{"formula": "ZnAu2RhO4", "sg": "P2/m", "xc": "r2SCAN", "formation energy [eV per atom]": -0.79}
{"formula": "Ni3BeGa2", "sg": "P4/mmm", "xc": "r2SCAN", "formation energy [eV per atom]": -0.36}
{"formula": "corundum-type V₂O₃", "sg": "#167", "xc": "r2SCAN", "formation energy [eV per atom]": -2.65, "observed": "formation enthalpy = -1219 kJ/mol, or -2.527 eV/atom (298 K)"}
{"formula": "BaLaCuS₃", "sg": "#63", "xc": "PBE", "formation energy [eV per atom]": -1.75}
{"formula": "Ag₂SrO₂", "sg": "#141", "xc": "r²SCAN+rVV10", "formation energy [eV per atom]": -1.31}
{"formula": "SrFe₂O₃Cl₂", "sg": "#71", "xc": "r²SCAN+U", "formation energy [eV per atom]": -1.71}
{"formula": "CoSbS", "sg": "#198", "xc": "r²SCAN+rVV10", "formation energy [eV per atom]": -0.39}
{"formula": "Li₂LaAs₂", "sg": "#139", "xc": "PBE", "formation energy [eV per atom]": -0.95}
{"formula": "Al₃O₄Cl", "sg": "#148", "xc": "r²SCAN+rVV10", "formation energy [eV per atom]": -2.96}
{"formula": "Bi2Th5S13", "sg": "R-3m", "xc": "r²SCAN+rVV10", "formation energy [eV per atom]": -1.69}
{"formula": "GdNiAs", "sg": "#194", "xc": "r2SCAN", "formation energy [eV per atom]": -1.14}
{"formula": "Ac₂AgSn", "sg": "#225", "xc": "r2SCAN", "formation energy [eV per atom]": -0.53}
{"formula": "TiCoAs", "sg": "#62", "xc": "PBE", "formation energy [eV per atom]": -0.79}
{"formula": "Sc₂Mn₃Os", "sg": "#194", "xc": "r2SCAN", "formation energy [eV per atom]": -0.29}
{"formula": "Bi₂AlCrO₆", "sg": "#7", "xc": "r²SCAN+U", "formation energy [eV per atom]": -2.10}
{"formula": "Na₇Bi₃O₁₀", "sg": "#5", "xc": "r2SCAN", "formation energy [eV per atom]": -1.51}
{"formula": "CaPt₆B₄", "sg": "#164", "xc": "r2SCAN", "formation energy [eV per atom]": -0.45}
{"formula": "Ti6PtAlN2", "sg": "Fm-3m", "xc": "r2SCAN", "formation energy [eV per atom]": -1.19}
{"formula": "Ba₄FeO₅", "sg": "#47", "xc": "r²SCAN+U+rVV10", "formation energy [eV per atom]": -2.61}
{"formula": "K₂NaNi₃O₆", "sg": "#12", "xc": "r²SCAN+U", "formation energy [eV per atom]": -1.25}
{"formula": "Al2CrO4", "sg": "Imma", "xc": "r²SCAN+U+rVV10", "formation energy [eV per atom]": -2.83}
{"formula": "orthorhombic CuGeO₃", "xc": "rev-vdW-DF2", "formation energy [eV per atom]": -1.26}
{"formula": "GdScAl₂", "sg": "#123", "xc": "r2SCAN", "formation energy [eV per atom]": -0.43}
{"formula": "HgMn₄Te₄", "sg": "#139", "xc": "r2SCAN", "formation energy [eV per atom]": -0.52}